Simulation summary

| Formula | Case | Functional | Mean coordination bond length ⟨Zr–O(carboxyl)⟩ [Å] | d_avg(Zr–OH) [Å] | Average Zr–OH₂ bond length [Å] | Number of solute–H···OH₂ hydrogen bonds to the outer waters | Number of hydrogen bonds accepted from outer-sphere water molecules |
|---|---|---|---|---|---|---|---|
| water-solvated [Zr(C₂H₃O₂)(OH)₃(H₂O)₂] complex | octahedral, singlet, ligand bound by 1 carboxyl O; ligand, in any protonation state: acetate | B3LYP-D4/C-PCM with 12 explicit outer waters | 2.166 | 2.014 | 2.314 | 4 | 6 |
| [Zr(C₂H₅NO₂)(OH)₂(H₂O)₄]²⁺(aq) | dodecahedral, singlet, ligand bound by 2 carboxyl O, protonated at amine N; ligand, in any protonation state: glycinate | B3LYP-D4/C-PCM with 12 explicit outer waters | 2.386 | 2.021 | 2.314 | 12 | 4 |